Tantalum incorporated on the niobium sublattice (next to 4 S and 2 Se) in NbWSSe$_3$ in No. 25 (1 of 4 replaced) was studied in r2SCAN+rVV10, where its cell parameter a equals 3.352 Å, its b equals 12.81 Å, its length of lattice vector c equals 5.807 Å, its avg. dopant–NN distance (6 neighbors) equals 2.505 Å and its volume change per atom equals -0.051 %. PdAs$_2$ in No. 15 was studied in LDA, where its average distance d$_{avg}$ from As to the 4 nearest atoms equals 2.423 Å. Within GGA-PBE, Li$_2$Au$_5$(110) surface in No. 12 (8.0 Å thin film) is found to have a surface formation energy of 0.97 J m⁻². Within HSE06@PBE, Ta$_2$O$_5$(010) surface in No. 65 (19.7 Å thin film) is found to have a computed bandgap energy of 2.84 eV. When bulk Ta2O5 (phase not stated) is measured, the band gap is 4.0 eV (approximate).